r²SCAN predicts that W2NiIr9 in P4/mmm, No. 123 has a net magnetic moment of 0.00 μB/atom.